DFT results

According to r2SCAN, a (011) slab of GaTi2V2Se8 in Imm2, #44 (terminated by Ga over Se and, on the other side, terminated by Ti over 3 Se) has a mean surface energy γ of 0.62 J/m^2 and a mean direction-averaged surface stress (tensile positive) of -0.1 N/m. At the r2SCAN level, the (0001) surface of Y2Zr3Zn2 in R3m (ending in half a plane of Zn over Y) shows a mean surface energy γ of 1.32 J/m^2 and a mean direction-averaged surface stress (tensile positive) of 0.9 N/m. At the r2SCAN level, a (100) slab of cubic perovskite cesium strontium fluoride (terminated by SrF2 over CsF and, on the other side, terminated by CsF over SrF2) shows a mean surface energy γ of 0.37 J/m^2, an energy of occupied surface states above the valence band maximum of 0.73 eV and a mean direction-averaged surface stress (tensile positive) of 0.5 N/m. At the r2SCAN level, a (100) slab of Y4Ag3Au in P4/mmm, #123 (terminated by 4 Y over Ag3Au and, on the other side, terminated by Ag3Au over 4 Y) shows a mean surface energy γ of 1.31 J/m^2 and a mean direction-averaged surface stress (tensile positive) of 0.7 N/m. According to r2SCAN, a (111) slab of BaLaRh4 in F-43m, #216 (terminated by a half-occupied layer of Rh over Ba and, on the other side, terminated by a half-occupied layer of Rh over La) has a mean surface energy γ of 1.20 J/m^2 and a mean direction-averaged surface stress (tensile positive) of 2.7 N/m. According to r2SCAN, the (0001) surface of V4Al23 in P63/mmc (ending in 3 Al over V and, on the other side, ending in 4 Al over 3 Al) has a mean surface energy γ of 1.31 J/m^2 and a mean direction-averaged surface stress (tensile positive) of 2.7 N/m. According to r2SCAN, a (100) slab of half-Heusler HfRhSb (terminated by Rh over HfSb and, on the other side, terminated by HfSb over Rh) has a mean surface energy γ of 1.98 J/m^2 and a mean direction-averaged surface stress (tensile positive) of 1.9 N/m. According to r2SCAN, a (001) slab of LuCu2Si2 in I4/mmm, #139 (terminated by 2 Cu over Si and, on the other side, terminated by Si over Lu) has a mean surface energy γ of 1.97 J/m^2 and a mean direction-averaged surface stress (tensile positive) of 1.0 N/m. According to r2SCAN, a (111) slab of Sr2Ir5B4 in Fmmm, #69 (terminated by Ir over Sr and, on the other side, terminated by Sr over B) has a mean surface energy γ of 1.92 J/m^2 and a mean direction-averaged surface stress (tensile positive) of 1.8 N/m. According to r2SCAN, the (001) surface of Hf3Ni4Sb4 in I-42m (ending in half a plane of Ni over Sb and, on the other side, ending in half a plane of Ni over HfSb2) has a mean surface energy γ of 1.72 J/m^2 and a mean direction-averaged surface stress (tensile positive) of 0.8 N/m. At the r2SCAN+rVV10 level, the (110) surface of Ba7Al4Sb9 in Pmmn (ending in Ba over Sb and, on the other side, ending in Al over Sb) shows a mean surface energy γ of 0.68 J/m^2 and a mean direction-averaged surface stress (tensile positive) of 0.2 N/m. According to r2SCAN+U, a (110) slab of Cs2KCoF6 in Immm, #71 (terminated by F over 2 Cs and, on the other side, terminated by KCoF4 over F) has a mean surface energy γ of 0.38 J/m^2, an energy of occupied surface states above the valence band maximum of 0.60 eV and a mean direction-averaged surface stress (tensile positive) of 0.4 N/m.